DFT results

DFT-r2SCAN predicts that a neutral B vacancy (site 4 of 8) in Co7NiB8 (space group Pm) (32-atom cell) has a density of states within about 0.4 eV of the Fermi level of 0.478 states/eV per atom.

DFT-PBEsol predicts that a neutral tin antisite on the silicon site in SnGeSi (space group P-3m1) (24-atom cell, chemical potentials of the pure elements) has a formation energy of 0.03 eV.

DFT-HSE06 predicts that a neutral hydrogen vacancy (site 2 of 2) in BaH4O2Br2 (space group C2/c) (36 atoms per supercell) has a theoretical widest gap near the Fermi level of 3.118 eV, a theoretical gap between filled and empty levels of 2.547 eV, a net spin moment of the cell of 1 μB and a largest spin moment on one atom of 0.307 μB.

HISS+SOC predicts that a slab model of the (110) surface of Cs2RbScF6 (thickness t ≈ 13 Å (ordered-cell indices), Br substitution at the outermost F sites) has an electron affinity of 2.25 eV.

vdW-DF gives Hf substituting for La (site 1 of 2) in La3Ag3Zn8 (space group C2/m) (1 in 6) a density of states within about 0.4 eV of the Fermi level of 0.593 states/eV per atom.

WC predicts that Ru7Ni3 (space group P-6m2) has a density of states within about 0.4 eV of the Fermi level of 1.138 states/eV per atom, a spin polarisation near the Fermi level of -17.36 % and a largest spin moment on one atom of 0.537 μB.

DFT-PBEsol predicts that Ca2MgNi2 (space group C2/m) has a lattice constant a of 6.963 Å, a lattice constant b of 8.710 Å and a lattice constant c of 4.160 Å.

HISS predicts that the (010) facet of Ba2CaTaO6 (space group C2/m) (8.9 Å thick) has a theoretical band gap of 0.00 eV.